DFT results

[PET-OMAD-S+D3(BJ) (machine-learned potential)] BaSeSO6 (R3, rhombohedral), under biaxial strain of -0.8% in the (0001) plane: energy relative to the unstrained cell = 0.023 meV/atom, mean in-plane stress, positive in tension = -0.066 GPa
[MS-B86bl] CaCo2BP (I4mm): volume = 13.6 Å³ per atom
[DFT (PBEsol)] Sc2InAl2N5 (R3m): hole mass (harmonic mean over directions) = 0.623 m_e, shear modulus (Hill average) = 141.8 GPa, Young's modulus (Hill average) = 350.2 GPa, elastic constant C11 = 425.4 GPa, elastic constant C12 = 134.4 GPa
[PET-OMat-S (machine-learned potential)] TlCu3S2 (C2/m, monoclinic): volume = 18.3 Å³ per atom
[DFT (PBEsol)] SrSiO3 (Pm-3m) (remark: without LO-TO splitting): highest zone-center phonon = 623 cm⁻¹
[r2SCAN meta-GGA] CsKAuBi (Ama2, orthorhombic) (remark: doubtful): static dielectric constant = 12.7
[PET-OMat-S (machine-learned potential)] B4P3Sb (P3m1), +0.5% uniaxial strain along [1-100]: volume = 13.4 Å³ per atom
[PET-OMAD-S (machine-learned potential)] MgHg2ZnSe4 (R3m, rhombohedral): elastic constant C44 = 13.36 GPa, Poisson's ratio (Hill average) = 0.363, longitudinal speed of sound in a polycrystal = 3.362 km/s, transverse speed of sound in a polycrystal = 1.560 km/s, elastic Debye temperature = 175.6 K